Task: estimate the r²SCAN+rVV10 result for orthorhombic La4As3F [#65].
Answer: mean Bader basin volume (La) 24.2 Å³, mean Bader basin volume (As) 34.0 Å³ and mean Bader basin volume (F) 17.3 Å³

Task: estimate the r2SCAN meta-GGA result for orthorhombic intermetallic CoPt2Zn8 [#71].
Answer: calculated band gap with spin-orbit coupling 0.00 eV

Q: What does r2SCAN meta-GGA give for Y3CoC4 [P-1]?
A: The plasma frequency is 2.89 eV, the rms Fermi velocity is 4.40 ×10⁵ m/s, the resistivity times mean free path is 27.3 ×10⁻¹⁶ Ω m², the lowest plasma frequency is 2.06 eV, the highest plasma frequency is 3.93 eV and the resistivity times mean free path along best axis is 16.1 ×10⁻¹⁶ Ω m².

Task: estimate the r2SCAN meta-GGA result for orthorhombic lanthanum palladium silicide (LaPdSi2) [#63].
Answer: electrons per atom (filled shells, La 5d) 2.2, band centre from the Fermi level (filled shells, La 5d) -2.54 eV, electrons per atom (filled shells, La 4f) 0.2, band centre from the Fermi level (filled shells, La 4f) -1.84 eV, electrons per atom (filled shells, Pd 4d) 9.2 and band centre from the Fermi level (filled shells, Pd 4d) -4.26 eV

Task: estimate the r2SCAN meta-GGA result for monoclinic intermetallic ZrPd2Pt8 [#12].
Answer: colour CIELAB (L*) 86, colour CIELAB (a*) 0.00, colour CIELAB (b*) 6 and colour CIELAB (C*) 6

Q: What does r²SCAN+rVV10 give for Cm6IrCl11 [C2/m]?
A: The energy above hull is 18 meV/atom, the cohesive energy is 4.84 eV/atom, the density is 7.48 g/cm³, the net moment is 0.00 μB per formula unit and the formation energy with spin-orbit coupling is -2.204 eV/atom.

Task: estimate the r2SCAN meta-GGA result for hexagonal barium americium ruthenium oxide (Ba3AmRu2O9) [#194].
Answer: net moment 0.07 μB/atom

Task: estimate the r2SCAN meta-GGA result for orthorhombic HfZr2NiCu2In3 [#38].
Answer: shear modulus 66.1 GPa, Young's modulus 169 GPa, Poisson ratio 0.28, density 9.11 g/cm³, hydrostatic bulk modulus 128 GPa and universal anisotropy index 0.84